Sc4InC2S (space group P-6m2) by r2SCAN meta-GGA -> cell volume per atom 17.0 A^3/atom